Computed values

With PBEsol, we obtain for CPb3 in P-4m2 a ρ of 9.781 g/cm³, an average nearest-neighbor distance ⟨d_NN⟩ of 2.538 Å, a unit-cell parameter a of 3.562 Å, a lattice constant c of 8.479 Å and an average Pb-site bond length (first coordination sphere) of 2.808 Å.
In experiments on GaPO4 (P3121), the density is 3570 kg/m³ and a = 4.901, c = 11.048 Å (α-quartz homeotype, single crystal, 298 K). With PBE, we obtain for quartz-type GaPO4 a ρ of 3.353 g/cm³, an average nearest-neighbor distance ⟨d_NN⟩ of 1.598 Å, a unit-cell parameter a of 5.010 Å, a lattice constant c of 11.26 Å and an average distance from the Ga site to its 4 nearest neighbors of 1.844 Å.
Calculations on HfZrSi2O8 in I-4m2 with PBE yield a ρ of 5.666 g/cm³, an average nearest-neighbor distance ⟨d_NN⟩ of 1.723 Å, a unit-cell parameter a of 6.649 Å, a lattice constant c of 6.018 Å and an average distance from the Zr site to its 8 nearest neighbors of 2.215 Å.
With PBEsol, we obtain for MnCo in Pm-3m a ρ of 8.463 g/cm³, an average nearest-neighbor distance ⟨d_NN⟩ of 2.439 Å, a unit-cell parameter a of 2.817 Å and an average distance from the Mn site to its 8 nearest neighbors of 2.439 Å.